r2SCAN meta-GGA gives a (010)-oriented surface of Ba2 F1 N2 [C2/c, no. 15] (6.2 Å slab) a DOS within ~0.2 eV of EF of 0.583 states/eV per atom. GGA-PBEsol gives Zr4Zn2S [C2/m] a DOS within ~0.2 eV of EF of 0.827 states/eV per atom, a Hill shear modulus of 53.87 GPa, an isotropic Young's modulus in the Voigt–Reuss–Hill (VRH) scheme of 140.7 GPa, a Poisson's ratio (Hill) of 0.306, an isotropic aggregate VP of 5.380 km/s and a S-wave velocity of the polycrystalline material of 2.844 km/s. OFR2 predicts that VRh3 [P63/mmc] has a DOS within ~0.2 eV of EF of 0.635 states/eV per atom. DFT-LDA predicts that the (101) surface of RhPt2Zn3 [P4/mmm] (11.4 Å film) has a DOS within ~0.2 eV of EF of 0.379 states/eV per atom. r2SCAN meta-GGA predicts that a (110)-oriented surface of Ag1 Gd2 Zn1 [P4/mmm, no. 123] (10.1 Å slab) has a DOS within ~0.2 eV of EF of 0.914 states/eV per atom, a near-EF spin polarization of 24.38 % and a maximum local spin moment of 7.040 Bohr magnetons. r2SCAN+SOC predicts that Au3 Bi1 Mg2 [P4/mmm, no. 123] has a DOS within ~0.2 eV of EF of 0.385 states/eV per atom. GGA-PBEsol gives Ti2RuNi2Al5 [P4/mmm] a DOS within ~0.2 eV of EF of 0.609 states/eV per atom, a Hill shear modulus of 75.03 GPa, an isotropic Young's modulus in the Voigt–Reuss–Hill (VRH) scheme of 192.1 GPa, an elastic stiffness coefficient c11 of 228.8 GPa, an elastic stiffness coefficient c12 of 101.2 GPa and an elastic stiffness coefficient c13 of 122.3 GPa. TASK gives Al1 Ir1 Lu1 [P6̄2m, no. 189] a DOS within ~0.2 eV of EF of 0.502 states/eV per atom. r2SCAN meta-GGA gives a (100)-oriented surface of Ca1 In2 Pd4 [P4₂/mnm, no. 136] (11.7 Å slab) a DOS within ~0.2 eV of EF of 0.376 states/eV per atom. GGA-PBEsol predicts that a (101̄0)-oriented surface of Ag5 Cu1 [P3̄m1, no. 164] (12.3 Å slab) has a DOS within ~0.2 eV of EF of 0.293 states/eV per atom. GGA-PBEsol predicts that Co4Pt3 [I4/mmm] has a DOS within ~0.2 eV of EF of 0.933 states/eV per atom, a near-EF spin polarization of -50.91 %, a Hill shear modulus of 118.9 GPa, an isotropic Young's modulus in the Voigt–Reuss–Hill (VRH) scheme of 308.8 GPa, an elastic stiffness coefficient c11 of 475.4 GPa and an elastic stiffness coefficient c12 of 120.2 GPa. LDA+SOC gives Au1 Ta3 [P4/mmm, no. 123] a DOS within ~0.2 eV of EF of 0.930 states/eV per atom and a Fermi-surface average of vF of 3.467 10⁵ m/s. GGA-PBEsol predicts that Heusler MgNi₂In has a DOS within ~0.2 eV of EF of 0.584 states/eV per atom and a Fermi-surface average of vF of 5.829 10⁵ m/s. GGA-PBEsol predicts that a (110)-oriented surface of Ag4 In1 Sc5 [P4/mmm, no. 123] (7.2 Å slab) has a DOS within ~0.2 eV of EF of 1.142 states/eV per atom. HSEsol predicts that Y3NiGa3Si2 [P-62m] has a DOS within ~0.2 eV of EF of 0.382 states/eV per atom. DFT-LDA predicts that a (110)-oriented surface of L21 VNi₂Al (6.1 Å slab) has a DOS within ~0.2 eV of EF of 1.247 states/eV per atom. r2SCAN+SOC gives a (100)-oriented surface of Nb2 Ti1 [I4/mmm, no. 139] (11.4 Å slab) a DOS within ~0.2 eV of EF of 1.206 states/eV per atom. HSEsol gives a (101) film of Ti4SiBi2 (about 9 Å thick (on the ordered crystal's own axes)) a DOS within ~0.2 eV of EF of 0.640 states/eV per atom. v2-sregTM gives Co1 Nd1 Si3 [I4mm, no. 107] a DOS within ~0.2 eV of EF of 1.032 states/eV per atom, a near-EF spin polarization of 69.62 % and a maximum local spin moment of 2.922 Bohr magnetons. GGA-PBEsol predicts that Au2 Mg1 Sc1 Si2 [P6̄m2, no. 187] has a DOS within ~0.2 eV of EF of 0.316 states/eV per atom, a Hill shear modulus of 57.37 GPa, an isotropic Young's modulus in the Voigt–Reuss–Hill (VRH) scheme of 147.3 GPa, an elastic stiffness coefficient c11 of 222.1 GPa, an elastic stiffness coefficient c12 of 97.56 GPa and an elastic stiffness coefficient c13 of 67.78 GPa. BEEF-vdW gives a (100)-oriented slab of In3 Ru1 (approx. thickness 7 Å, Pb instead of the outermost In) a DOS within ~0.2 eV of EF of 0.824 states/eV per atom. PBEsol+D3(BJ) gives a (001)-oriented surface of Au1 Sb1 Sn3 [P2₁/c, no. 14] (11.9 Å slab) (remark: doubtful) a DOS within ~0.2 eV of EF of 0.486 states/eV per atom. HSE06 hybrid DFT predicts that Co1 Sc2 Si2 [C2/m, no. 12] has a DOS within ~0.2 eV of EF of 0.502 states/eV per atom. MVS predicts that a (001)-oriented slab of Mg2 Pd4 Sn3 (~9 Å thick ({0001} of the parent hexagonal lattice)) has a DOS within ~0.2 eV of EF of 0.651 states/eV per atom. WC gives a (110)-oriented surface of Ag1 Bi1 Sn1 [I4mm, no. 107] (11.9 Å slab) a DOS within ~0.2 eV of EF of 0.395 states/eV per atom. optB88-vdW predicts that Al2 Ba1 Mg1 Si1 [Imm2, no. 44] has a DOS within ~0.2 eV of EF of 0.263 states/eV per atom. HSE06 hybrid DFT predicts that a (100)-oriented slab of Ni2 Sb2 Y1 (slab thickness of about 9 Å, indexed in the ordered cell, Ni atoms nearest the surface replaced with Fe) has a DOS within ~0.2 eV of EF of 0.303 states/eV per atom, a near-EF spin polarization of 12.57 % and a maximum local spin moment of 2.946 Bohr magnetons. GGA-PBEsol predicts that a (112̄0)-oriented surface of ordered Mg₂IrGe₀.₅Si₀.₅ [P6̄m2, no. 187] (8.4 Å slab) has a DOS within ~0.2 eV of EF of 0.405 states/eV per atom. r2SCAN meta-GGA gives a (110)-oriented surface of Au5 Ge1 Zn4 [P4/mmm, no. 123] (4.5 Å slab) (remark: doubtful) a DOS within ~0.2 eV of EF of 0.296 states/eV per atom. r2SCAN+SOC predicts that a (100)-oriented surface of Al2 In1 Zn2 [I4/mmm, no. 139] (7.9 Å slab) (remark: doubtful) has a DOS within ~0.2 eV of EF of 0.306 states/eV per atom. HSE06 hybrid DFT gives a (0001)-oriented slab of Au1 Pt2 Sn4 (slab thickness of about 9 Å, indexed in the ordered cell, Sn atoms nearest the surface replaced with Si) (remark: doubtful) a DOS within ~0.2 eV of EF of 0.447 states/eV per atom. GGA-PBEsol gives a (100)-oriented surface of Ta8 W1 [I4/mmm, no. 139] (19.6 Å slab) a DOS within ~0.2 eV of EF of 0.979 states/eV per atom.